optB88-vdW//rev-vdW-DF2 predicts that Ti(C5H5)Cl3(ad) + AlCl3(ad) → Ti(C5H5)Cl2(ad) + AlCl4(ad) on γ-TiAl(110) (Al-terminated) (remark: the same calculation in rev-vdW-DF2 missed its lab check; DFT didn't follow the whole path; further bonds break past the saddle) has a transition-state energy relative to the separately adsorbed reactants of 0.27 eV.

ωB97M-V/C-PCM//B3LYP-D4 gives Si–C bond cleavage in the SiC or SiCO cluster model SiF3-CH2SiH3 by HF in aqueous solution (3 additional explicit water molecules, 1 M etchant, associative mechanism) (remark: this method missed its lab check; the change with temperature is unreliable) a log₁₀(k_TST/s⁻¹) per bond (80 °C, [etchant] = 1 M) of -10.4.

RPBE predicts that Cu at the Σ3 (112)[1-10] symmetric tilt grain boundary of bcc Mo (1 solute atom per 0.73 nm²) (remark: the same calculation in r2SCAN missed its lab check) has a lowest segregation energy, referenced to a substitutional site in bulk Mo (negative values favour segregation) of -0.28 eV.

PBEsol gives Pt_W in tungsten (remark: this method missed its lab check) an isotropic elastic dipole (positive for lattice expansion) of -0.5 eV.

rev-vdW-DF2 predicts that the reaction HCl* → Cl* + H* on Si-terminated CoSi2(111) precovered with 8.1 Cl per nm² (1.12 nm² cell) (remark: this method missed its lab check on clean surfaces' barriers; the surface itself rearranges; the barrier may be too high, as the path starts above the reactants' lowest state) has an activation energy from the adsorbed reactant of 1.78 eV and a reverse activation barrier from the separately adsorbed products of 1.28 eV.

transition-state theory on optB88-vdW//r2SCAN+rVV10 gives the reaction O-H* + Mo(PhEt)2 → O-Mo(PhEt)(PhEt·H)* (Mo(PhEt)2 = bis(ethylbenzene)molybdenum) at a full inhibitor layer of butylphosphonic acid (bound by BuPO3H2 + OH* → PC4H10O3* + H2O; 3.4 per nm²), less one molecule per cell, on amorphous SiO2 with 4.1 OH per nm² (1.45 nm² cell, gas at 10 Pa) (remark: not checked against measurements; a spectator ligand has slipped on or left its metal; an unconfirmed saddle; one patch of a glass that a learned potential made; the slab has a lower form; with estimated vibrations) a log10 of the site-normalised net rate (s⁻¹) at 150 °C, parallel reactions not considered of -21.7, a log10 of the site-normalised net rate (s⁻¹) at 250 °C, parallel reactions not considered of -17.6 and a log10 of the site-normalised net rate (s⁻¹) at 350 °C, parallel reactions not considered of -15.1.

r2SCAN-D4//ωB97X-D3(BJ) gives the gas-phase reaction SiCl(CH3)3 + cyclo[OSiH2OSiH2] → Si(CH3)3(OSiH2OSiH2Cl) (second reactant: a molecular model of a siloxane ring of two Si; surface modeled: silica) (remark: not checked against measurements) a ΔH_rxn at 298 K of -138.2 kJ mol⁻¹.

HSE06-D3//r2SCAN+rVV10 gives AsH3 adsorbed on Si0.5Ge0.5(100)-(2×1), with one Cl on each dimer atom (coverage 0.82 per nm², intact) (remark: not checked against measurements; one random arrangement of the alloy) an adsorption energy (negative if bound) of -0.20 eV.

HSE06 ΔSCF on r2SCAN+rVV10 geometries predicts that an N atom (in H8NSi3; bonded to 3 Si, and to Al of the surface) of reacted trisilylamine (split into H8NSi3 (on Al and O) and H (on Al)) on clean α-Al2O3(0001) (adsorbed at an areal density of 0.73/nm²) (remark: its lab check passed, but had no case like this; other products may be lower) has a N 1s core-level binding energy (CLBE, from the surface's pre-adsorption vacuum level, aligned to one measured peak) of 402.66 eV.

r2SCAN predicts that titanium disilicide [Fddd] (C54, lattice parameters b < a < c, under purely uniaxial tensile stress in the [001] direction) (remark: past the first instability in r2SCAN) has a lateral strain in the [100] direction at 25% elongation of -2.9 %.

harmonic transition-state theory on rev-vdW-DF2 gives the surface dissociation step Ti(NH3)F* + * → Ti(NH3)* + F* on N/Ti-terminated TiN(100) (remark: this method missed its lab check on barriers) a base-10 logarithm of the forward reaction rate constant in s⁻¹ at 200 °C of 1.0, a base-10 logarithm of the forward reaction rate constant in s⁻¹ at 300 °C of 3.2 and a base-10 logarithm of the forward reaction rate constant in s⁻¹ at 400 °C of 4.8.

r2SCAN+rVV10 gives polar orthorhombic (Pca21) Hf0.75Zr0.25O2 with Sc on 6.25% of the cation sites and compensating vacancies on 1.56% of the O sites (stress-free, one quasi-random Hf23Zr7Sc2O63 cell, single domain, axis 1 the long one and 3 along the polarization as counted from fluorite) (remark: not checked against measurements) a piezoelectric coefficient d33 of -1.9 pm/V, a piezoelectric coefficient d31 of -2.0 pm/V, a piezoelectric coefficient d32 of -2.1 pm/V, a piezoelectric coefficient d15 of -2.2 pm/V, a piezoelectric coefficient d24 of 7.2 pm/V and an effective d33,f of a film clamped by its substrate, along c of -3.21 pm/V.